At the r2SCAN meta-GGA level, the (41-51) twin in WC-type TaN (remark: a lower structure may exist) shows a d_min(N-N) of 2.70 angstrom, a closest N-Ta distance of 1.98 angstrom and a d_min(Ta-Ta) of 2.70 angstrom.

According to r2SCAN meta-GGA, the Σ29 (423)[11-2] symmetric tilt grain boundary in rock-salt TiN has a closest N-N approach of 2.42 angstrom, a minimum N–Ti separation of 1.96 angstrom and a closest Ti-Ti approach of 2.52 angstrom.